WCrFe (space group Imma)
functional: LDA
density of states within about 0.4 eV of the Fermi level: 1.206 states/eV per atom

Ca2MgZn3 (space group P63/mmc), Ag substituting for Mg, 1 in 6
functional: SG4
density of states within about 0.4 eV of the Fermi level: 0.537 states/eV per atom

AgPt₁₂Mg₃ (space group P4/mmm)
functional: r2SCAN+SOC
density of states within about 0.4 eV of the Fermi level: 0.756 states/eV per atom

Ti2CrCo (space group Fm-3m), Mn substituting for Ti, 1 in 16
functional: PBEsol
density of states within about 0.4 eV of the Fermi level: 1.004 states/eV per atom
spin polarisation near the Fermi level: -17.56 %
net spin moment of the cell: 1.87 μB
largest spin moment on one atom: 0.887 μB

SnPd₂Ca (space group P6₃/mmc), neutral Ca interstitial, 32-atom cell
functional: r2SCAN+rVV10
density of states within about 0.4 eV of the Fermi level: 0.433 states/eV per atom

AlSr (space group Cmcm), Cd-on-Al substitution (4-fold site), 1 in 16
functional: SCAN+rVV10
density of states within about 0.4 eV of the Fermi level: 0.676 states/eV per atom

Sc8B15C (space group P-6m2)
functional: optB88-vdW
density of states within about 0.4 eV of the Fermi level: 0.295 states/eV per atom

Cr₂Hf (space group Fd-3m)
functional: PBEsol
density of states within about 0.4 eV of the Fermi level: 0.718 states/eV per atom

Ga₃BN₂P₂ (space group P3m1)
functional: LDA
density of states within about 0.4 eV of the Fermi level: 0.059 states/eV per atom

TiAg8 (space group I4/mmm)
functional: HSEsol
remark: doubtful: the run may have ended in a false, metastable or unconverged electronic or spin state
density of states within about 0.4 eV of the Fermi level: 0.347 states/eV per atom
spin polarisation near the Fermi level: 12.21 %
largest spin moment on one atom: 1.441 μB

Cu₂Ca₃O₅ (space group Immm), neutral missing Cu atom, 50-atom cell
functional: r2SCAN
density of states within about 0.4 eV of the Fermi level: 0.168 states/eV per atom

Al₄Ni₃Co (space group C2/m), Ga-on-Co substitution, 1 in 4
functional: r2SCAN
density of states within about 0.4 eV of the Fermi level: 0.377 states/eV per atom
spin polarisation near the Fermi level: -13.16 %
net spin moment of the cell: 3.689 μB
largest spin moment on one atom: 1.168 μB

Ga₂Cu₅Au (space group I4/mmm)
functional: HSE06
density of states within about 0.4 eV of the Fermi level: 0.236 states/eV per atom

Sc₅GeSe₅ (space group P-1), neutral antisite Ge on the Sc sublattice (site 3 of 3), 33-atom cell
functional: PBEsol
remark: doubtful: it relaxed to a cell whose proportions differ from the given one's by over 8%
density of states within about 0.4 eV of the Fermi level: 0.200 states/eV per atom

Si₈CGe₇ (space group Pm), Ga-on-Si substitution (site 4 of 8), 12.5% Ga
functional: GFN1-xTB (tight binding)
density of states within about 0.4 eV of the Fermi level: 0.286 states/eV per atom

ordered Mg₀.₆₂₅Zn₀.₃₇₅ (space group P6₃/mcm), neutral He interstitial, 32-atom cell
functional: r2SCAN
density of states within about 0.4 eV of the Fermi level: 0.311 states/eV per atom